Calculated properties

| compound | space group | theory | result |
|---|---|---|---|
| α-trilithium hexahydroaluminate | - | r²SCAN | electrons per atom (filled shells, Al 3p) 2.1; band centre from the valence band top (filled shells, Al 3p) -3.32 eV; electrons per atom (filled shells, H 1s) 1.4; band centre from the valence band top (filled shells, H 1s) -2.54 eV |
| YbCdTiSbO7 | Imma | r²SCAN | electrons per atom (filled shells, Ti 3d) 1.9; band centre from the valence band top (filled shells, Ti 3d) -3.57 eV; electrons per atom (filled shells, Sb 5s) 0.6; band centre from the valence band top (filled shells, Sb 5s) -8.29 eV; electrons per atom (filled shells, Sb 5p) 1.0; band centre from the valence band top (filled shells, Sb 5p) -4.99 eV |
| KRhP4O12 | C2/m | r²SCAN | electrons per atom (filled shells, K 3p) 6.0; band centre from the valence band top (filled shells, K 3p) -11.52 eV; electrons per atom (filled shells, Rh 4d) 7.2; band centre from the valence band top (filled shells, Rh 4d) -1.99 eV; electrons per atom (filled shells, P 3p) 1.0; band centre from the valence band top (filled shells, P 3p) -6.72 eV |
| SrYRh6B4 | Pmmm | r²SCAN | electrons per atom (filled shells, Y 4d) 2.0; band centre from the Fermi level (filled shells, Y 4d) -2.90 eV; electrons per atom (filled shells, Rh 4d) 8.2; band centre from the Fermi level (filled shells, Rh 4d) -3.46 eV; electrons per atom (filled shells, B 2p) 2.4; band centre from the Fermi level (filled shells, B 2p) -4.54 eV |
| HoMn4Al8 | I4/mmm | r²SCAN | electrons per atom (filled shells, Ho 5d) 2.4; band centre from the Fermi level (filled shells, Ho 5d) -2.52 eV; electrons per atom (filled shells, Mn 3d) 5.9; band centre from the Fermi level (filled shells, Mn 3d) -2.39 eV; electrons per atom (filled shells, Al 3p) 2.3; band centre from the Fermi level (filled shells, Al 3p) -3.65 eV |
| Rb4IrO5 | I4 | r²SCAN | electrons per atom (filled shells, Rb 4p) 5.9; band centre from the valence band top (filled shells, Rb 4p) -10.81 eV; electrons per atom (filled shells, Ir 5d) 6.2; band centre from the valence band top (filled shells, Ir 5d) -4.95 eV; electrons per atom (filled shells, O 2p) 5.0; band centre from the valence band top (filled shells, O 2p) -2.70 eV |
| Ru2GeAs | Pmc2_1 | r²SCAN | electrons per atom (filled shells, As 4s) 1.5; band centre from the Fermi level (filled shells, As 4s) -12.16 eV; electrons per atom (filled shells, As 4p) 3.3; band centre from the Fermi level (filled shells, As 4p) -4.69 eV |
| MgHfAgIn | P4mm | r²SCAN | electrons per atom (filled shells, In 5p) 2.6; band centre from the Fermi level (filled shells, In 5p) -3.07 eV |
| HfAuZn2 | Cmcm | r²SCAN | electrons per atom (filled shells, Hf 5d) 3.5; band centre from the Fermi level (filled shells, Hf 5d) -2.31 eV; electrons per atom (filled shells, Au 5d) 9.6; band centre from the Fermi level (filled shells, Au 5d) -5.34 eV; electrons per atom (filled shells, Zn 3d) 10; band centre from the Fermi level (filled shells, Zn 3d) -7.52 eV |
| La2RhGa7 | P-4m2 | r²SCAN | electrons per atom (filled shells, La 5d) 2.1; band centre from the Fermi level (filled shells, La 5d) -2.52 eV; electrons per atom (filled shells, La 4f) 0.2; band centre from the Fermi level (filled shells, La 4f) -1.63 eV; electrons per atom (filled shells, Rh 4d) 8.4; band centre from the Fermi level (filled shells, Rh 4d) -2.14 eV |
| Ca2Ni3IrGa4 | P-4m2 | r²SCAN | electrons per atom (filled shells, Ni 3d) 8.9; band centre from the Fermi level (filled shells, Ni 3d) -1.84 eV; electrons per atom (filled shells, Ir 5d) 8.2; band centre from the Fermi level (filled shells, Ir 5d) -2.74 eV; electrons per atom (filled shells, Ga 4s) 1.3; band centre from the Fermi level (filled shells, Ga 4s) -6.73 eV |
| LiZrCoSn | F-43m | r²SCAN | electrons per atom (filled shells, Zr 4d) 3.3; band centre from the valence band top (filled shells, Zr 4d) -1.74 eV; electrons per atom (filled shells, Co 3d) 8.0; band centre from the valence band top (filled shells, Co 3d) -1.11 eV; electrons per atom (filled shells, Sn 5s) 1.3; band centre from the valence band top (filled shells, Sn 5s) -8.01 eV |
| Ca8H2As4O | I4/mmm | r²SCAN | electrons per atom (filled shells, O 2p) 5.4; band centre from the valence band top (filled shells, O 2p) -3.87 eV |
| V4NiGeC2 | P-6m2 | r²SCAN | electrons per atom (filled shells, V 3d) 3.9; band centre from the Fermi level (filled shells, V 3d) -2.78 eV; electrons per atom (filled shells, Ni 3d) 8.8; band centre from the Fermi level (filled shells, Ni 3d) -2.01 eV; electrons per atom (filled shells, Ge 4s) 1.4; band centre from the Fermi level (filled shells, Ge 4s) -9.37 eV |
| Mo2SbS2 | P21/m | r²SCAN | electrons per atom (filled shells, Mo 4d) 5.3; band centre from the Fermi level (filled shells, Mo 4d) -3.21 eV; electrons per atom (filled shells, Sb 5s) 1.6; band centre from the Fermi level (filled shells, Sb 5s) -9.66 eV; electrons per atom (filled shells, Sb 5p) 3.3; band centre from the Fermi level (filled shells, Sb 5p) -3.22 eV |
| Ti4PdSi | P4/mcc | r²SCAN | electrons per atom (filled shells, Ti 3d) 2.9; band centre from the Fermi level (filled shells, Ti 3d) -1.31 eV; electrons per atom (filled shells, Pd 4d) 9.2; band centre from the Fermi level (filled shells, Pd 4d) -4.19 eV; electrons per atom (filled shells, Si 3p) 3.2; band centre from the Fermi level (filled shells, Si 3p) -3.39 eV |
| Ta2Ru3In | P4/mmm | r²SCAN | electrons per atom (filled shells, In 5p) 2.2; band centre from the Fermi level (filled shells, In 5p) -4.36 eV |
| K4PbCl6 | R-3c | r²SCAN+rVV10 | electrons per atom (filled shells, K 3p) 6.0; band centre from the valence band top (filled shells, K 3p) -12.23 eV; electrons per atom (filled shells, Pb 6s) 1.9; band centre from the valence band top (filled shells, Pb 6s) -5.80 eV; electrons per atom (filled shells, Pb 6p) 1.4; electrons per atom (filled shells, Cl 3p) 5.7 |
| ordered In0.75Al0.25Sb | P-43m | r²SCAN+rVV10 | electrons per atom (filled shells, In 5s) 1.1; band centre from the valence band top (filled shells, In 5s) -5.90 eV; electrons per atom (filled shells, In 5p) 1.9; electrons per atom (filled shells, Al 3p) 1.9; electrons per atom (filled shells, Sb 5s) 1.5; band centre from the valence band top (filled shells, Sb 5s) -9.36 eV |
| C6H18SSi2 | C2/c | r²SCAN+rVV10 | electrons per atom (filled shells, Si 3p) 2.0; electrons per atom (filled shells, C 2p) 3.7; band centre from the valence band top (filled shells, C 2p) -3.75 eV; electrons per atom (filled shells, H 1s) 0.7; band centre from the valence band top (filled shells, H 1s) -5.49 eV; electrons per atom (filled shells, S 3p) 4.7 |
| (C4H10O2N)Cl·H2O | P1 | r²SCAN+rVV10 | electrons per atom (filled shells, N 2p) 3.9; band centre from the valence band top (filled shells, N 2p) -6.82 eV; electrons per atom (filled shells, Cl 3p) 5.7; band centre from the valence band top (filled shells, Cl 3p) -0.26 eV |
| PdPt2Zn3 | P4/mmm | r²SCAN | electrons per atom (filled shells, Pd 4d) 9.6; band centre from the Fermi level (filled shells, Pd 4d) -3.19 eV; electrons per atom (filled shells, Pt 5d) 9.3; band centre from the Fermi level (filled shells, Pt 5d) -3.46 eV; electrons per atom (filled shells, Zn 3d) 10; band centre from the Fermi level (filled shells, Zn 3d) -7.44 eV |
| MnNi2Rh3 | Cmmm | r²SCAN | electrons per atom (filled shells, Mn 3d) 5.5; band centre from the Fermi level (filled shells, Mn 3d) -2.77 eV; electrons per atom (filled shells, Ni 3d) 8.7; band centre from the Fermi level (filled shells, Ni 3d) -1.95 eV; electrons per atom (filled shells, Rh 4d) 8.3; band centre from the Fermi level (filled shells, Rh 4d) -2.85 eV |
| ThAm2O6 | P-3m1 | r²SCAN | electrons per atom (filled shells, Am 5f) 5.9; band centre from the Fermi level (filled shells, Am 5f) -1.38 eV; electrons per atom (filled shells, O 2p) 4.7; band centre from the Fermi level (filled shells, O 2p) -3.18 eV |
| Lu(BH4)3 | Fm-3c | r²SCAN | electrons per atom (filled shells, Lu 5d) 1.6; band centre from the valence band top (filled shells, Lu 5d) -2.59 eV; electrons per atom (filled shells, Lu 4f) 14; band centre from the valence band top (filled shells, Lu 4f) -2.46 eV; electrons per atom (filled shells, B 2p) 2.7; band centre from the valence band top (filled shells, B 2p) -1.57 eV |
| SrPdH3 | Pm-3m | r²SCAN | electrons per atom (filled shells, Pd 4d) 9.4; band centre from the Fermi level (filled shells, Pd 4d) -3.79 eV; electrons per atom (filled shells, H 1s) 1.4; band centre from the Fermi level (filled shells, H 1s) -5.66 eV |
| Sr2ScBi2 | Ibam | r²SCAN+rVV10 | electrons per atom (filled shells, Sc 3d) 1.9; band centre from the valence band top (filled shells, Sc 3d) -1.48 eV; electrons per atom (filled shells, Bi 6s) 1.8; band centre from the valence band top (filled shells, Bi 6s) -10.93 eV; electrons per atom (filled shells, Bi 6p) 4.6; band centre from the valence band top (filled shells, Bi 6p) -2.35 eV |
| Sc8PtIn3 | P6_3mc | r²SCAN | electrons per atom (filled shells, Sc 3d) 1.8; band centre from the Fermi level (filled shells, Sc 3d) -1.61 eV; electrons per atom (filled shells, Pt 5d) 8.8; band centre from the Fermi level (filled shells, Pt 5d) -4.08 eV; electrons per atom (filled shells, In 5s) 1.3; band centre from the Fermi level (filled shells, In 5s) -6.10 eV |
| CoRh3 | P6_3/mmc | r²SCAN | electrons per atom (filled shells, Co 3d) 7.6; band centre from the Fermi level (filled shells, Co 3d) -2.93 eV; electrons per atom (filled shells, Rh 4d) 8.2; band centre from the Fermi level (filled shells, Rh 4d) -3.06 eV |
| MgSn3Te4 | P4/mmm | r²SCAN+rVV10 | electrons per atom (filled shells, Sn 5s) 1.9; band centre from the Fermi level (filled shells, Sn 5s) -6.72 eV; electrons per atom (filled shells, Sn 5p) 2.0; electrons per atom (filled shells, Te 5s) 1.8; band centre from the Fermi level (filled shells, Te 5s) -11.92 eV; electrons per atom (filled shells, Te 5p) 4.5 |
| Cs2NpF8 | I4/mmm | r²SCAN+U | electrons per atom (filled shells, F 2p) 5.4; band centre from the valence band top (filled shells, F 2p) -2.23 eV |
| Mo6Fe3PtN2 | P2_1 | r²SCAN | electrons per atom (filled shells, N 2p) 4.0; band centre from the Fermi level (filled shells, N 2p) -6.48 eV |